Calculated properties

chlorine-passivated silicon (001) 2×1 surface at +1.5% strain parallel to the surface, reaction GeH4(g) + Cl* → H* + GeH3Cl(g) (exchange with a surface group; the two bonds swap partners) at a surface Si atom, 2.44 nm² cell / transition-state theory on r2SCAN+rVV10 (remark: not checked against measurements) / log10 of the rate of crossing the barrier in s⁻¹ (from the gas at 1 Torr, per free site, 400 °C) -8.4 / log10 of the rate of crossing the barrier in s⁻¹ (from the gas at 1 Torr, per free site, 600 °C) -5.7 / log10 of the rate of crossing the barrier in s⁻¹ (from the gas at 1 Torr, per free site, 800 °C) -3.9 / log10 of the rate of crossing the barrier in s⁻¹ (from the gas at 1 Torr, per free site, 1000 °C) -2.7